Task: estimate the ωB97M-V/SMD//B3LYP-D4 result for the aqueous oxidation of the Ge-H bond of Ge(GeH3)3-H (a cluster model of germanium) by H2O2 with HCl (3 further explicit waters, etchant at 1 mol/L, its parts already together, one-step oxidation) (remark: this method missed its lab check).
Answer: electronic energy of the reactant complex relative to the separated reactants -25.1 kJ/mol, electronic energy of the transition state relative to the separated reactants (Ge-O forms, H-O forms, Ge-H breaks and O-O breaks) 74.2 kJ/mol and electronic energy of the product complex relative to the separated reactants -412.9 kJ/mol

Task: estimate the ωB97M-V/SMD//B3LYP-D4 result for the H2PO4⁻-induced splitting of the Si–N bond of the water-solvated silicon nitride cluster Si(NHSiH3)(NH2)2-NHSiH3 (3 additional explicit water molecules, 1 M etchant, associative mechanism) (remark: this method missed its lab check).
Answer: electronic energy of the reactant complex relative to the separated reactants -52.0 kJ/mol, electronic energy of the first transition state relative to the separated reactants (Si-O forms) -40.7 kJ/mol, electronic energy of the first intermediate relative to the separated reactants (adduct) -101.6 kJ/mol, electronic energy of the second transition state relative to the separated reactants (H transfer) -66.2 kJ/mol, electronic energy of the second intermediate relative to the separated reactants (adduct) -74.2 kJ/mol and electronic energy of the third intermediate relative to the separated reactants (adduct) -82.9 kJ/mol

Q: What does ωB97M-V/SMD//B3LYP-D4 give for the cleavage of the Si–N bond in the cluster model Si(OSiH3)2(NH2)–NHSiH3 of silicon oxynitride by HF with HCl in water (3 extra explicit H2O, [preassociated etchant] = 1 M, associative mechanism) (remark: this method missed its lab check)?
A: The electronic energy of the reactant complex relative to the separated reactants is -86.0 kJ/mol, the electronic energy of the first transition state relative to the separated reactants (Si-F forms and H transfer) is -83.8 kJ/mol, the electronic energy of the first intermediate relative to the separated reactants (adduct) is -134.6 kJ/mol, the electronic energy of the second transition state relative to the separated reactants (H transfer) is -118.6 kJ/mol, the electronic energy of the second intermediate relative to the separated reactants (adduct) is -142.3 kJ/mol and the electronic energy of the third transition state relative to the separated reactants (Si-O forms) is -134.8 kJ/mol.

Q: What does ωB97M-V/SMD//B3LYP-D4 give for Al–N bond cleavage in Al(OH)2(H2O)-NH2 (a cluster model of AlN) by HCl in aqueous solution (microsolvated by 3 additional H2O, c(preassociated etchant) = 1 mol/L, entering ligand first adds to the metal center) (remark: this method missed its lab check; includes the metal's uptake of water; the metal may hold too few waters)?
A: The electronic energy of the reactant complex relative to the separated reactants is -90.3 kJ/mol, the electronic energy of the first transition state relative to the separated reactants (Al-Cl forms and H transfer) is -53.6 kJ/mol, the electronic energy of the intermediate relative to the separated reactants (with the bond whole and a new group other than water on the metal) is -80.9 kJ/mol, the electronic energy of the second transition state relative to the separated reactants (Al-N breaks) is -33.2 kJ/mol and the electronic energy of the product complex relative to the separated reactants is -91.5 kJ/mol.